CuZnS2 (P3m1) (+2% biaxial strain in the (0001) plane) was studied in DFT-PBE, where its average volume per atom equals 20 Å³/atom.
W2CoNi (Fm-3m) (at 6 GPa) was studied in DFT (LDA), where its average volume per atom equals 13 Å³/atom.
W₂MoSi₆ (C222, #21) (ε_biax = -1.2% in the (100) plane) was studied in DFT-r2SCAN, where its energy difference ΔE with respect to the unstrained lattice equals 6.766 meV per atom and its average in-plane stress (σ_xx + σ_yy)/2 (tensile > 0) equals -6.942 GPa.
InCuO (Cmme, #67) was studied in DFT-PBEsol, where its density of states within about 0.4 eV of the Fermi energy equals 0.179 states/eV per atom.